DFT results

| crystal | case | method | remark | XPS chemical shift ΔEb of the O 1s level relative to its mean in the defect-free film [eV] |
|---|---|---|---|---|
| a-InGaO (In:Ga = 1:1) | O atom (neighbours In at 2.02 Å (which has 5 O), In at 2.08 Å (6 O), In at 2.09 Å (5 O)), quenched structure 6, no defects | LAK ΔSCF on r2SCAN geometries | not checked against measurements; a learned potential made the glass | 0.03 |